{"formula": "Ta5VRhSb", "sg": "Pmm2", "xc": "SevenNet-l3i5 (machine-learned potential)", "V/N [Å^3/atom]": 17.6}
{"formula": "ordered MgSi0.5Ge0.5O3", "sg": "No. 1", "case": "+1.5% axial strain in the [001] direction", "xc": "DFT (r2SCAN)", "cell parameter a [Å]": 2.893, "b [Å]": 5.926, "c-axis lattice parameter [Å]": 6.526, "mass density [g/cm^3]": 3.829, "mean nearest-neighbour distance [Å]": 1.770, "minimum distance from Mg to its nearest neighbors [Å]": 1.822}
{"formula": "GeBi2Se4", "sg": "No. 166", "case": "-1.6% equibiaxial strain in (0001)", "xc": "DFT (PBEsol)", "relative change in the (0001) interplanar spacing [%]": 2.093}
{"formula": "Nb2Mo5", "sg": "No. 12", "case": "+1.5% equibiaxial strain in (001)", "xc": "HISS", "electronic density of states near the Fermi level (within about 0.2 eV) [states/eV per atom]": 0.398, "E_strained − E_unstrained [meV/atom]": 10.88, "average in-plane normal stress (+ tensile, − compressive) [GPa]": 6.847}